Computed values

FeSrN2 (space group P21/c, no. 14); r²SCAN; E_above_hull: 40 meV atom⁻¹; cohesive energy of the solid: 4.57 eV per atom; total DOS at the Fermi energy: 0.22 per eV per atom; unrenormalised electronic heat capacity coefficient: 2.04 mJ/(mol K²); D_calc: 4.88 g/cc
wurtz-stannite CdLi2GeO4; r²SCAN; orientation-averaged linear expansion coefficient α(300 K): 9.9 ×10⁻⁶ K⁻¹; average linear thermal expansion coefficient between 300 and 1000 K: 12.6 ×10⁻⁶ K⁻¹; mean linear CTE at 300 K (full QHA): 10.2 ×10⁻⁶ K⁻¹; average Gruneisen parameter at 300 K: 0.84; rate of pressure rise with temperature at constant volume at 300 K: 2.2 MPa/K; ΔVZP/V_static: 1.32 % of volume